Simulation summary

crystal & symmetry & case & functional & remark & result \\
\hline
c-In$_{2}$O$_{3}$ & - & native O interstitial paired with a native O interstitial, charge 0, C1 symmetry, local vibrational mode: the 2nd highest of 2, mainly a stretch of O-O & HSE06 at r2SCAN's lattice & its lab check passed, but had no case like this & mode frequency (harmonic) 1005 cm-1 \\
the reaction Mo(C6H6)(CO)* → Mo(C6H6)* + CO* on Mo(110) precovered with 8.0 O per nm² & - & 1.12 nm² cell & RPBE//rev-vdW-DF2 & the barrier may be too high, as the path starts above the reactants' lowest state; the layer rearranges into a higher form than its reference, and a lower one may exist & reverse activation energy relative to the separately adsorbed products 0.73 eV \\
adsorbed H$_{2}$ on Rh(111) with preadsorbed I at 6.0 atoms/nm² & - & 1.01 nm² cell & r2SCAN+rVV10//rev-vdW-DF2 & the same calculation in rev-vdW-DF2 missed its lab check on clean surfaces; it may split as it lands; the slab's lower magnetic state isn't used & change in adsorption energy relative to the clean surface (positive = weaker binding) 0.20 eV \\
amorphous Al$_{2}$O$_{3}$ with an amorphous ZrO$_{2}$ overlayer & - & O atom (bonded to 3 Al at 1.77 to 2.04 Å and 1 Zr at 2.76 Å; 2.4 Å from the defect's centre; 1.6 Å into the amorphous Al2O3 from the interface) at an O vacancy (charge +2; 0.3 Å into the amorphous Al2O3 from the interface) in a stack & PBEsol ΔSCF on HSE06 geometries & atoms' shifts narrowly missed their lab check; one small model of the interface; includes a wider rearrangement of the stack; atoms move off their sites; the defect has rebonded away from its first site & final-state component of the O 1s CLS vs. the same atom in the defect-free cell -0.18 eV \\
gas-phase silylation reaction NbCl$_{5}$ + Si$_{2}$H$_{6}$ → Nb(SiH$_{3}$)Cl$_{4}$ + SiH$_{3}$Cl & - & - & PW6B95-D3(BJ)//ωB97X-D3(BJ) & not checked against measurements & enthalpy change of the reaction at 298 K 4.0 kJ/mol \\
gas-phase dissociative ionization e⁻ + Cu(dmap)2 → Cu(dmap)⁺ + dmap + 2 e⁻ & - & dmap: 1-dimethylamino-2-propoxo & r2SCAN-D4//ωB97X-D3(BJ) & not checked against measurements & 0 K thermochemical threshold energy 10.45 eV \\
β-Si$_{3}$N$_{4}$(0001) surface terminated with 6.0 NH$_{2}$ and 6.0 NH per nm² & - & band of the bend of CH bonded to two C and Hf (the 2nd highest in wavenumber of 5 such; 3 modes per cell) at the reacting site after the step N-H* + Hf(MeCp)2Me(OMe) → N-Hf(MeCp)2(OMe)* + CH4, 1.5 nm² cell & PBEsol & not checked against measurements; the product may have lower forms & out-of-plane IR intensity per cell 1.2 km/mol \\
amorphous SiO$_{2}$ with 4.1 Si-CH$_{3}$ groups/nm² & - & reaction RuO4 → RuO4 (which only trades O with the surface, and is left with no bond to it), 1.45 nm² cell, gas at 10 Pa & transition-state theory on HSE06-D3(BJ)//r2SCAN+rVV10 & r2SCAN+rVV10 missed its lab check on sticking probabilities; a lower path may exist; a lower, reacted state exists; a product has no bond to the surface, and might desorb; may include the release of crowding strain; one patch of a glass that a learned potential made; other bonds change too; the saddle may be that of another motion; the slab may have a lower form; with estimated vibrations & log10 of the site-normalised net rate (s⁻¹) at 150 °C, parallel reactions not considered -24.5; log10 of the site-normalised net rate (s⁻¹) at 250 °C, parallel reactions not considered -19.8; log10 of the site-normalised net rate (s⁻¹) at 350 °C, parallel reactions not considered -16.5; log10 of the site-normalised net rate (s⁻¹) at 450 °C, parallel reactions not considered -14.2 \\
the reaction CCHCH(O)CHCC* → CCHCH(O)CCC* + H* on Ru(10-11) & - & - & RPBE//rev-vdW-DF2 & not checked against measurements & Δ$_{r}$E for separately adsorbed species 0.30 eV \\
wurtzite-type Ga$_{0.75}$Sc$_{0.25}$N with indium substituted on 16.7% of the cation sites & - & stress-free, one quasi-random Ga28Sc12In8N48 cell, uniform polarization reversal through the layered hexagonal structure & r2SCAN+rVV10 & this method missed its lab check; real films switch at far lower fields & E$_{c}$,int from the path's maximum slope, forward direction 22.7 MV/cm; intrinsic coercive field for backward switching, from the steepest slope of the energy path 23.1 MV/cm \\
free pair of neutral aluminum and yttrium atoms & - & lowest electronic state found & scalar-relativistic r2SCAN & - & energy of the next electron configuration found above the lowest at 2 Å separation 0.18 eV; energy of the next electron configuration found above the lowest at 2.4 Å separation 0.03 eV \\
free pair of neutral rubidium and barium atoms & - & lowest electronic state found, relative to the separate atoms & scalar-relativistic CCSD(T) & not checked against measurements & interatomic potential at 0.4 Å 5525.4 eV; interatomic potential at 0.45 Å 3942.7 eV; interatomic potential at 0.6 Å 1706.8 eV; interatomic potential at 0.7 Å 1015.9 eV; interatomic potential at 0.8 Å 621.4 eV; interatomic potential at 0.9 Å 403.3 eV \\
hydrogen interstitial (H_i) in a-In-Ga-Zn-O with In:Ga:Zn = 3:1:1 & - & 168-atom sample no. 5 & r2SCAN & a learned potential made the glass; not checked against measurements & ⟨E⟩ over all O sites minus E of the most stable configuration found, charge state +1 0.77 eV; σ(E) across all O sites at charge +1 0.36 eV \\
the reaction CH3N(C)CH2* → CH3N(C)CH* + H* on Ni(111) & - & - & RPBE//rev-vdW-DF2 & - & activation barrier relative to the adsorbed reactant 0.86 eV \\
V_O in a-In-Ga-Zn-O (In:Ga:Zn = 10:1:1) & - & - & HSE06 & a learned potential made the glass; not checked against measurements; the RPA puts such levels lower in energy; some of its traps are shallow in r2SCAN, and may ionise in a larger cell & spread (σ) between samples of the ε(+2/0) level, each charge at its own most stable site 0.15 eV \\
Si(100)-2×1 with the dangling bond of every dimer atom saturated by one Cl & - & etch step (*Si)2(*SiCl)Si• + SF6(g) → (*Si)2(*SiCl)SiF + SF5(g) (the dangling bond taking F from SF6), 1.18 nm² cell & r2SCAN+rVV10 & - & dipole change Δμ per cell along the outward surface normal (TS minus starting surface) 0.01 e Å; charge q on the reacting Si at the TS geometry by Hirshfeld partitioning 0.08 e; charge q on the reacting S at the TS geometry by Hirshfeld partitioning 0.61 e; charge q on the reacting F at the TS geometry by Hirshfeld partitioning -0.15 e; change in outward dipole moment per cell after the reaction step and removal of any gaseous product, relative to the surface before the step -0.07 e Å \\
Ta$_{3}$N$_{5}$ & Cmcm, #63 & Mo interstitial & HSE06 & a lower state may be missing; less sure for a partly filled d or f shell; this method missed its lab check & (+2/+4) thermodynamic transition level above the valence band edge 1.45 eV; (+2/+4) thermodynamic transition level below the conduction band edge 0.82 eV \\
amorphous indium gallium zinc oxide with an atomic ratio of In:Ga:Zn = 4:1:1 & - & O atom (neighbours Ga at 1.87 Å (which has 5 O), In at 2.08 Å (6 O), In at 2.14 Å (5 O); 2.56 Å from the defect) at an O vacancy (charge 0; the missing O was bonded to 3 In and 1 Zn; nearest metals In at 1.7 Å, In at 2.1 Å, Zn at 2.3 Å, In at 2.4 Å and Zn at 3.3 Å), 1 eV broadening, energy scale calibrated to ZnO's measured peak & LAK with a full core hole on r2SCAN geometries & such values missed their lab check; a learned potential made the glass; it may ionize in a larger cell & O K-edge absorption onset at a cross section of 0.25 Mb 532.18 eV; absorption-weighted mean photon energy ⟨E⟩ at the O K edge from 528 to 548 eV 538.56 eV; 1st peak energy in O K-XANES (of 3 peaks) 534.0 eV; position of the 2nd of 3 oxygen K-edge absorption peaks 535.8 eV; O K-edge absorption peak energy (3rd of 3 peaks) 546.3 eV \\
otherwise clean Ge(001)-2×1 & - & reaction SiH2* → SiH* + H* (decomposition of an adsorbed fragment; the group's H moves to a surface Ge atom that is bonded to its site) bridging neighbouring atoms of two dimers in one row (Ge and Ge), 2.56 nm² cell & rev-vdW-DF2//r2SCAN+rVV10 & r2SCAN+rVV10 missed its lab check on barriers & reaction barrier 1.06 eV; barrier for the reverse reaction 0.65 eV \\
La/Nb co-doped tetragonal HfO$_{2}$ (P42/nmc) with 6.25% La and 6.25% Nb on the cation sites & - & clamped to the polar phase's (001) plane at -2% biaxial strain, in its own lowest orientation, one quasi-random Hf28La2Nb2O64 cell & r2SCAN+rVV10 & not checked against measurements; the tetragonal cell is distorted, and is tetragonal only on average & shortest lattice parameter of the pseudocubic cell 4.957 Å; intermediate pseudo-cubic cell parameter 5.152 Å; long-axis lattice parameter of the pseudocubic cell 5.288 Å \\
hexagonal BN & - & B antisite on the N site, at the measured lattice, charge 0, atom: B with 3 N at 1.45 to 1.47 Å, 2.9 Å from the defect & HSE06 ΔSCF on r2SCAN geometries & such values missed their lab check, which had only other elements & B 1s XPS chemical shift relative to the defect-free host 0.11 eV \\
SrTiO$_{3}$ in non-crystalline form & - & reaction Ti-O + H2O → Ti-OH + H-O of one molecule with one Ti-O bond, at one 1.76 Å bond picked for a low transition state, with the attacked Ti bonded to 5 O, and the leaving O to 1 Ti and 2 Sr at angles of 96° and 141° to the bond & r2SCAN on r2SCAN+rVV10 geometries & the same calculation in r2SCAN+rVV10 missed its lab check on reaction energies; a learned potential made the glass; other bonds change too; the search is unsure in glasses with a metal; the attacked bond doesn't fully break & E(product) − E(empty glass) − E(free molecule) -0.81 eV \\
amorphous InGaZnO4 (cooled at 270 K/ps) & - & Zn atom (bonded to 3 O; to 4 O without the defect; 2.33 Å from the defect) at an O vacancy (charge +2; the missing O was bonded to 1 In, 1 Ga and 2 Zn; nearest metals Zn at 1.6 Å, In at 2.3 Å, Zn at 2.3 Å, Ga at 2.7 Å and In at 3.4 Å) & r2SCAN & such values missed their lab check; a learned potential made the glass & ⁶⁷Zn quadrupole coupling C_Q (eQV_zz/h) 55.6 MHz; quadrupole asymmetry parameter η 0.40 \\
free-standing (100) slab of tetragonal (P42/nmc) HfO$_{2}$ with 8 cation layers & - & indexed on a 3.6 × 3.6 × 5.2 Å cell, with 4 H2O taken up on each face per 37 Å² cell & r2SCAN on r2SCAN+rVV10 geometries & not checked against measurements; it may have no barrier to the lower form; some molecules are loosely bound and turn easily; sensitive to the arrangement of H; only metastable & vacuum-level difference ΔE$_{vac}$ between the two sides (absolute value) 0.59 eV \\
hydroxylated monoclinic ZrO2(-111), with 4.5 bridging OH per nm² & - & C atom (in C2H5S; bonded to 3 H and C) of reacted EtSH (split into C2H5S (on Zr) and H (on O)), coverage 0.75 per nm² & r2SCAN+rVV10 & other products may be lower & d(C–H) 1.09 Å; r(C-C) 1.52 Å; height relative to the topmost heavy atom of the surface before adsorption 1.8 Å \\
gas-phase dissociative electron attachment e⁻ + ZnMe(OEt) → Zn(OEt)⁻ + CH3 & - & - & ωB97M-V//ωB97X-D3(BJ) & not checked against measurements & 0 K thermochemical threshold energy 1.54 eV \\
gas-phase reaction SiCl3(NEtMe) → SiCl3 + NEtMe & - & - & ωB97M-V//PBE0-D3(BJ) & not checked against measurements & bond dissociation enthalpy (BDE) at 298 K 409.9 kJ/mol; reaction Gibbs free energy at 298 K and 1 bar 353 kJ/mol; reaction Gibbs free energy at 500 K and 1 bar 314 kJ/mol; reaction Gibbs free energy at 700 K and 1 bar 275 kJ/mol \\
aqueous conversion of [Ge(C6H6O7)(OH)2(H2O)2] (octahedral, singlet, ligand bound by 1 alcohol O and 1 carboxyl O, protonated at carboxyl O ×2) to [Ge(C6H6O7)(OH)2(H2O)] (trigonal bipyramidal, singlet, ligand bound by 1 alcohol O and 1 carboxyl O, protonated at carboxyl O ×2) & - & balanced by liquid water; ligand, in any protonation state: citrate & ωB97M-V/SMD//B3LYP-D4 with 12 explicit outer waters and a learned potential's vibrations & not checked against measurements; unsure by about 10 kJ/mol & standard ΔG at 25 °C 2.0 kJ/mol \\
H loss from adsorbed cyclopentadienyl to give cyclo[CCHCHCHCH]* and H* on Ir(111) & - & - & RPBE//rev-vdW-DF2 & - & activation barrier relative to the adsorbed reactant 1.21 eV \\
an O vacancy in amorphous In-Ga oxide (In:Ga = 2:1) & - & mean over 10 sites with 2 In + 1 Ga around the O site & HSE06 & a learned potential made the glass; probably too shallow; leaves out levels buried in the valence band; some of its traps are shallow in r2SCAN, and may ionise in a larger cell & occupied defect Kohn–Sham eigenvalue relative to the CBM, charge 0 -0.96 eV \\
one added water molecule (whole or as two hydroxyls) in amorphous In-Ga-Zn oxide (In:Ga:Zn = 1:3:2) & - & at a site beside a void where it rests at charge 0 as two hydroxyls, with O bonded to Zn at 2.09 Å, In at 2.27 Å, In at 2.31 Å, and O bonded to Ga at 2.00 Å, Ga at 2.05 Å, Fermi level at the conduction band minimum, against water vapour & HSE06 & a learned potential made the glass; not checked against measurements, and a related check on crystals missed; without dispersion; one site in one model & E$_{form}$, charge state 0 -0.40 eV \\
gaseous CHF3 & - & name: trifluoromethane & ωB97M-V//ωB97X-D3(BJ) & - & ΔE$_{relax}$ (cation, neutral geometry → cation geometry) -0.89 eV \\